Compound & Symmetry & Method & Remark & ΔH$_{mix}$ relative to Mg$_2$Pd$_5$Au$_5$ (C2/m) and Mg$_2$Pd$_5$Ag$_5$ (C2/m) [meV atom⁻¹] \\
\hline
Ag$_4$AuMg$_2$Pd$_5$ & Cm & MS-PBEl & doubtful: it includes the strain energy of another functional's geometry & -4.718 \\